{"formula": "monoclinic Al1 Au4 Mg1", "sg": "C2/m, no. 12", "xc": "DFT (r2SCAN)", "elastic constant (C11) [GPa]": 180, "elastic constant (C12) [GPa]": 117, "elastic constant (C13) [GPa]": 99.7, "elastic constant (C22) [GPa]": 133, "elastic constant (C23) [GPa]": 115, "elastic constant (C33) [GPa]": 160}
{"formula": "tetragonal Al2 Ti9 Zn1", "sg": "P4/mmm, no. 123", "xc": "DFT (r2SCAN)", "elastic constant (C11) [GPa]": 161, "elastic constant (C12) [GPa]": 76.3, "elastic constant (C13) [GPa]": 84.1, "elastic constant (C33) [GPa]": 169, "elastic constant (C44) [GPa]": 87.6, "elastic constant (C66) [GPa]": 87.5}
{"formula": "Cs2NiH6", "sg": "Fm-3m", "xc": "DFT (r2SCAN)", "elastic constant (C11) [GPa]": 22.1, "elastic constant (C12) [GPa]": 10.5, "elastic constant (C44) [GPa]": 5.9}
{"formula": "hexagonal Cu1 La6 Sb2", "sg": "P-62m, no. 189", "xc": "r2SCAN+rVV10", "elastic constant (C11) [GPa]": 70.1, "elastic constant (C12) [GPa]": 26.9, "elastic constant (C13) [GPa]": 37.0, "elastic constant (C33) [GPa]": 76.5, "elastic constant (C44) [GPa]": 30.9}